First-principles data

Ta(NMe2)5 adsorbed on bare Mo(110), coverage 0.89 per nm², intact by r2SCAN+rVV10 (remark: this method missed its lab check; partly dissociated, with a bond stretched by over 18%; at best metastable, as a reacted form is lower in r2SCAN+rVV10) -> adsorption energy (negative if bound) -2.59 eV
ZrCl4 adsorbate on a bare α-MoO3(010) slab, associative (non-dissociative) adsorption at 0.77 nm⁻² by HSE06-D3//r2SCAN+rVV10 (remark: not checked against measurements) -> adsorption energy (negative if bound) -0.69 eV